Q: What does RPBE//rev-vdW-DF2 give for Ru(cyclo[C(CH(CH2)(CH3))CHCHC(CH3)CHCH]) adsorbed on Ru(10-15) (remark: the same calculation in rev-vdW-DF2 missed its lab check)?
A: The formation energy referenced to solid Ru and gas-phase CH₄ and H₂ is 9.79 eV.

Q: What does DFT-r2SCAN give for interstitial O in loosely packed, low-density amorphous InGaZnO₄ (5.53 g/cm³) (at a site where it rests at charge 0 as a peroxide ion, with O bonded to Ga at 1.91 Å, Zn at 2.02 Å, and O bonded to Zn at 1.90 Å, In at 2.20 Å, Fermi level at the conduction band minimum, against ½O2) (remark: a learned potential made the glass; not checked against measurements, and a related check on crystals missed; a single hole may be bound too weakly; one site in one model; includes a lasting rearrangement of the glass; a lower form of another sort isn't counted)?
A: The formation energy in charge state -1 is 0.12 eV.

Q: What does RPBE//rev-vdW-DF2 give for the CH₃CCHC(CH)O adsorbate on Mo(321) (remark: the same calculation in rev-vdW-DF2 missed its lab check)?
A: The ΔE_form with CH₄, H₂O and H₂ gases as the energy reference is 5.42 eV.